## amorphous Al2O3 with 7.2 OH per nm², reaction OH* + FC6H4NH2 → C6H5FN* + H2O, 1.11 nm² cell
r²SCAN+rVV10 results
remark: one patch of a glass that a learned potential made; the slab has a lower form
Bader atomic charge of the Al atom taking part in the reaction, at the transition state: 2.58 e
Bader atomic charge of the O atom taking part in the reaction, at the transition state: -1.30 e
Bader atomic charge of the N atom taking part in the reaction, at the transition state: -1.41 e
Bader atomic charge of the H atom taking part in the reaction, at the transition state: 0.57 e

## α-cristobalite SiO2(101) with a single-silanol density of 4.9 nm⁻², reaction O-H* + AlHMe2 → O-AlMe2* + H2 (first ligand exchange), periodic cell with a 1.63 nm² cross section
r²SCAN+rVV10 results
remark: charges from the smooth valence density
effective Bader charge at the TS geometry of the Al atom taking part in the reaction: 2.31 e

## AlN(10-10) fully covered by NH2 on the top Al sites and H on the top N sites, one per site, reaction N-AlMe2* + NH3 + NH3 → N-AlMe(NH2)* + CH4 + NH3 (co-reactant's ligand exchange; following N-H* + AlMe3 → N-AlMe2* + CH4; the grafted Al is bonded to one N and one NH2 of the surface), 0.93 nm² slab cell
r²SCAN+rVV10 results
Bader atomic charge Q(Al) of the reacting atom in the transition-state structure: 2.49 e
Bader atomic charge Q(C) of the reacting atom in the transition-state structure: -0.56 e